First-principles data

1. iodine adatom on Si-terminated WSi2(112) (tetragonal) bearing 4.8 preadsorbed CH3 groups per square nanometre, cell cross-section 1.24 nm^2: rev-vdW-DF2 (remark: the surface itself rearranges) nearest-neighbour I_ads–Si_surf distance 2.65 Å, nearest-neighbour I_ads–W_surf distance 2.99 Å
2. Si-terminated NiSi2(111) with 6.1 I per nm² preadsorbed plus a further adsorbed I atom, cell cross-section 1.15 nm^2: rev-vdW-DF2 nearest-neighbour I_ads–Si_surf distance 2.47 Å